DFT results

GaAlN2 in P-4m2, #115, periodic 4/4 multilayer
functional: DFT-PBEsol
V/N: 10.9 Å3/atom

calcium trisulfide (CaS3) in Aea2, #41, biaxial ε∥ = -2.25%, (001) plane
functional: DFT (LDA)
E_strain: 6.005 meV atom⁻¹
average in-plane stress (tensile positive): -1.995 GPa

CuFeC5N6O in I4mm, #107, (001) biaxial strain, ε∥ = +2.4%, ε⊥ = 0
functional: r2SCAN+rVV10
magnetization M: 0.07 μB/atom

lithium indium ditelluride (LiInTe2) in P3m1, #156
functional: DFT-r2SCAN
electron band mass: 0.36 m0

Bi2SnZnK2 in P3m1, #156
functional: optB86b-vdW
V/N: 38.0 Å3/atom

Ge3Si in Pmma, #51, biaxial ε∥ = -1.5%, (010) plane
functional: vdW-DF3-opt2
calculated Eg^dir: 0.384 eV

In2ZnCo6Sc3 in C2/m, #12
functional: DFT-PBEsol
remark: without LO-TO splitting
top zone-centre optical mode: 281 cm⁻¹

Rb2NaInI4 in P2/m, +1.5% biaxial strain in the (100) plane
functional: PBE0
calculated Eg^dir: 4.275 eV